Simulation summary

We ran DFT (r2SCAN) on a Zn atom (bonded to 4 O; 3.72 Å from the defect) at an O vacancy (charge 0; the missing O was bonded to 1 In and 3 Zn; nearest metals Zn at 1.3 Å, Zn at 1.5 Å, Zn at 2.1 Å, In at 2.6 Å and In at 3.4 Å) in amorphous In-Zn mixed oxide with a molar In-to-Zn ratio of 1:5 (remark: not checked against measurements; a learned potential made the glass; includes a lasting rearrangement of the glass; with the core hole its sign may differ) and found that its initial-state Zn 1s binding-energy shift (relative to its element's mean in the defect-free film) is 0.28 eV and its initial-state Zn 1s binding-energy shift (relative to the same atom without the defect) is 0.14 eV.

When a Zn atom (bonded to 4 O; 2.77 Å from the defect) at an O vacancy with one H 3.9 Å away (charge -1; as H on metal; the missing O was bonded to 1 Ga and 3 Zn; the metals nearest to the vacant site are Ga at 1.6 Å, Zn at 1.6 Å, Ga at 2.0 Å, Ga at 3.2 Å and Ga at 3.3 Å) in non-crystalline In–Ga–Zn oxide with [In]:[Ga]:[Zn] = 1:3:2 is calculated with DFT (r2SCAN) (remark: not checked against measurements; a learned potential made the glass; it may ionize in a larger cell; metals trap two of the electrons, and in HSE06 such forms are almost never as stable as charge +1; without the cell's charged background, about 0.2 eV higher per unit of positive charge; with the core hole its sign may differ), the initial-state Zn 1s binding-energy shift (relative to its element's mean in the defect-free film) is 0.56 eV and the initial-state Zn 1s binding-energy shift (relative to the same atom without the defect) is 0.02 eV.

We ran DFT (r2SCAN) on a Zn atom (bonded to 4 O; 3.57 Å from the defect) at an O vacancy (charge +2; the missing O was bonded to 2 In and 2 Zn; nearest metals Zn at 2.1 Å, In at 2.3 Å, In at 2.3 Å, Zn at 2.4 Å and Zn at 3.5 Å) in non-crystalline In–Ga–Zn oxide with [In]:[Ga]:[Zn] = 2:1:3 (remark: not checked against measurements; a learned potential made the glass; without the cell's charged background, about 0.2 eV higher per unit of positive charge; with the core hole its sign may differ) and found that its initial-state Zn 1s binding-energy shift (relative to its element's mean in the defect-free film) is 0.19 eV and its initial-state Zn 1s binding-energy shift (relative to the same atom without the defect) is 0.02 eV.

When a Zn atom (bonded to 4 O; 3.91 Å from the defect) at interstitial H (charge -1; as H on metal; nearest metals Zn at 1.6 Å, Zn at 1.7 Å, Zn at 2.4 Å, Zn at 2.4 Å and Zn at 3.0 Å) in amorphous Ga-Zn mixed oxide with a molar Ga-to-Zn ratio of 1:5 is calculated with DFT (r2SCAN) (remark: not checked against measurements; a learned potential made the glass; usually not the lowest form at this charge; without the cell's charged background, about 0.2 eV higher per unit of positive charge; with the core hole its sign may differ), the initial-state Zn 1s binding-energy shift (relative to its element's mean in the defect-free film) is -0.32 eV and the initial-state Zn 1s binding-energy shift (relative to the same atom without the defect) is -0.54 eV.

When a Zn atom (bonded to 5 O; 3.06 Å from the defect) at interstitial H (charge -1; as H on metal; nearest metals Zn at 1.6 Å, In at 2.2 Å, Zn at 2.4 Å, Zn at 3.1 Å and In at 3.3 Å) in amorphous In-Zn oxide (In:Zn = 1:2) is calculated with DFT (r2SCAN) (remark: not checked against measurements; a learned potential made the glass; usually not the lowest form at this charge; without the cell's charged background, about 0.2 eV higher per unit of positive charge; with the core hole its sign may differ), the initial-state Zn 1s binding-energy shift (relative to its element's mean in the defect-free film) is -0.09 eV and the initial-state Zn 1s binding-energy shift (relative to the same atom without the defect) is -0.04 eV.

We ran DFT (r2SCAN) on a Zn atom (bonded to 4 O; 3.15 Å from the defect) at an O vacancy (charge 0; the missing O was bonded to 2 Ga and 1 Zn; nearest metals Ga at 1.5 Å, Ga at 1.6 Å, Zn at 2.4 Å, Zn at 3.1 Å and Ga at 3.2 Å) in amorphous Ga-Zn oxide (Ga:Zn = 2:1) (remark: not checked against measurements; a learned potential made the glass; with the core hole its sign may differ) and found that its initial-state Zn 1s binding-energy shift (relative to its element's mean in the defect-free film) is 0.10 eV and its initial-state Zn 1s binding-energy shift (relative to the same atom without the defect) is -0.03 eV.

When a Zn atom (bonded to 4 O; 3.93 Å from the defect) at interstitial H (charge +1; as a hydroxyl; nearest metals In at 2.4 Å, Zn at 2.4 Å, In at 2.7 Å, Zn at 2.7 Å and In at 2.7 Å) in amorphous In-Zn mixed oxide with a molar In-to-Zn ratio of 1:1 is calculated with DFT (r2SCAN) (remark: not checked against measurements; a learned potential made the glass; without the cell's charged background, about 0.2 eV higher per unit of positive charge; with the core hole its sign may differ), the initial-state Zn 1s binding-energy shift (relative to its element's mean in the defect-free film) is -0.19 eV and the initial-state Zn 1s binding-energy shift (relative to the same atom without the defect) is 0.00 eV.

When a Zn atom (bonded to 3 O; to 4 O without the defect; 2.67 Å from the defect) at an O vacancy holding one H (charge +1; as H on metal; the missing O was bonded to 4 Zn; nearest metals Zn at 1.9 Å, Zn at 2.0 Å, Zn at 2.1 Å, Zn at 2.7 Å and Zn at 3.4 Å) in amorphous In-Zn mixed oxide with a molar In-to-Zn ratio of 1:3 is calculated with DFT (r2SCAN) (remark: not checked against measurements; a learned potential made the glass; without the cell's charged background, about 0.2 eV higher per unit of positive charge; with the core hole its sign may differ), the initial-state Zn 1s binding-energy shift (relative to its element's mean in the defect-free film) is 1.08 eV and the initial-state Zn 1s binding-energy shift (relative to the same atom without the defect) is 1.21 eV.